First-principles data

Li2CuP2O7 [C2/c] by DFT (r2SCAN) → root-mean-square displacement of phosphorus atoms along a at 298 K 0.075 Å, RMS atomic displacement (P, b axis, 298 K) 0.084 Å, rms thermal displacement of P atoms parallel to c at 298 K 0.090 Å, root-mean-square displacement of oxygen atoms along a at 298 K 0.090 Å, RMS atomic displacement (O, b axis, 298 K) 0.118 Å, rms thermal displacement of O atoms parallel to c at 298 K 0.122 Å
TlBe2(BO3)F2 [R32] by DFT (r2SCAN) → rms thermal displacement of O atoms parallel to c at 298 K 0.172 Å, √⟨u_⊥c²⟩ of O at 298 K 0.064 Å, rms thermal displacement of F atoms parallel to c at 298 K 0.132 Å, √⟨u_⊥c²⟩ of F at 298 K 0.169 Å
PtS2 [P63mc] by r2SCAN+rVV10 → rms thermal displacement of Pt atoms parallel to c at 298 K 0.079 Å, √⟨u_⊥c²⟩ of Pt at 298 K 0.055 Å, rms thermal displacement of S atoms parallel to c at 298 K 0.081 Å, √⟨u_⊥c²⟩ of S at 298 K 0.071 Å
Pb2As2O5 [P21/c] by DFT (r2SCAN) → root-mean-square displacement of lead atoms along a at 298 K 0.118 Å, RMS atomic displacement (Pb, b axis, 298 K) 0.116 Å, rms thermal displacement of Pb atoms parallel to c at 298 K 0.112 Å, root-mean-square displacement of arsenic atoms along a at 298 K 0.107 Å, RMS atomic displacement (As, b axis, 298 K) 0.106 Å, rms thermal displacement of As atoms parallel to c at 298 K 0.098 Å
KNaTe [Pnma] by r2SCAN+rVV10 → root-mean-square displacement of tellurium atoms along a at 298 K 0.133 Å, RMS atomic displacement (Te, b axis, 298 K) 0.125 Å, rms thermal displacement of Te atoms parallel to c at 298 K 0.137 Å
TlBiPo2 [R-3m] by r2SCAN+rVV10 → rms thermal displacement of Tl atoms parallel to c at 298 K 0.150 Å, √⟨u_⊥c²⟩ of Tl at 298 K 0.158 Å, rms thermal displacement of Bi atoms parallel to c at 298 K 0.143 Å, √⟨u_⊥c²⟩ of Bi at 298 K 0.120 Å, rms thermal displacement of Po atoms parallel to c at 298 K 0.117 Å, √⟨u_⊥c²⟩ of Po at 298 K 0.109 Å
GaO4ScZn [R3m] by DFT (r2SCAN) → rms thermal displacement of O atoms parallel to c at 298 K 0.079 Å, √⟨u_⊥c²⟩ of O at 298 K 0.074 Å
ordered Ba0.75Sr0.25S [Cmmm] by r2SCAN+rVV10 → root-mean-square displacement of barium atoms along a at 298 K 0.097 Å, RMS atomic displacement (Ba, b axis, 298 K) 0.097 Å, rms thermal displacement of Ba atoms parallel to c at 298 K 0.096 Å, root-mean-square displacement of strontium atoms along a at 298 K 0.099 Å, RMS atomic displacement (Sr, b axis, 298 K) 0.099 Å, rms thermal displacement of Sr atoms parallel to c at 298 K 0.102 Å
ThTi2O6 [C2/c] by DFT (r2SCAN) → root-mean-square displacement of oxygen atoms along a at 298 K 0.081 Å, RMS atomic displacement (O, b axis, 298 K) 0.078 Å, rms thermal displacement of O atoms parallel to c at 298 K 0.078 Å
FePd5 [P-62m] by DFT (r2SCAN) → rms thermal displacement of Fe atoms parallel to c at 298 K 0.088 Å, √⟨u_⊥c²⟩ of Fe at 298 K 0.091 Å, rms thermal displacement of Pd atoms parallel to c at 298 K 0.076 Å, √⟨u_⊥c²⟩ of Pd at 298 K 0.076 Å
dysprosium manganite [Pnma] by r2SCAN+U → root-mean-square displacement of dysprosium atoms along a at 298 K 0.062 Å, RMS atomic displacement (Dy, b axis, 298 K) 0.068 Å, rms thermal displacement of Dy atoms parallel to c at 298 K 0.068 Å, root-mean-square displacement of manganese atoms along a at 298 K 0.069 Å, RMS atomic displacement (Mn, b axis, 298 K) 0.058 Å, rms thermal displacement of Mn atoms parallel to c at 298 K 0.060 Å
Ba2Sr2Y2Cu6O13 [Fmm2] by DFT (r2SCAN) → root-mean-square displacement of barium atoms along a at 298 K 0.083 Å, RMS atomic displacement (Ba, b axis, 298 K) 0.084 Å, rms thermal displacement of Ba atoms parallel to c at 298 K 0.089 Å, root-mean-square displacement of strontium atoms along a at 298 K 0.098 Å, RMS atomic displacement (Sr, b axis, 298 K) 0.106 Å, rms thermal displacement of Sr atoms parallel to c at 298 K 0.087 Å
AsBBa3O3 [P6_3/mmc] by DFT (r2SCAN) → rms thermal displacement of Ba atoms parallel to c at 298 K 0.112 Å, √⟨u_⊥c²⟩ of Ba at 298 K 0.101 Å, rms thermal displacement of B atoms parallel to c at 298 K 0.106 Å, √⟨u_⊥c²⟩ of B at 298 K 0.078 Å, rms thermal displacement of As atoms parallel to c at 298 K 0.102 Å, √⟨u_⊥c²⟩ of As at 298 K 0.110 Å
ZnIn2SnO6 [R3] by DFT (r2SCAN) → rms thermal displacement of O atoms parallel to c at 298 K 0.082 Å, √⟨u_⊥c²⟩ of O at 298 K 0.074 Å
BiInO6Sr2 [P2_1/c] by DFT (r2SCAN) → root-mean-square displacement of indium atoms along a at 298 K 0.063 Å, RMS atomic displacement (In, b axis, 298 K) 0.062 Å, rms thermal displacement of In atoms parallel to c at 298 K 0.062 Å, root-mean-square displacement of oxygen atoms along a at 298 K 0.091 Å, RMS atomic displacement (O, b axis, 298 K) 0.095 Å, rms thermal displacement of O atoms parallel to c at 298 K 0.094 Å
F4MnV [Cmmm] by r2SCAN+U → root-mean-square displacement of manganese atoms along a at 298 K 0.087 Å, RMS atomic displacement (Mn, b axis, 298 K) 0.102 Å, rms thermal displacement of Mn atoms parallel to c at 298 K 0.080 Å, root-mean-square displacement of vanadium atoms along a at 298 K 0.088 Å, RMS atomic displacement (V, b axis, 298 K) 0.080 Å, rms thermal displacement of V atoms parallel to c at 298 K 0.073 Å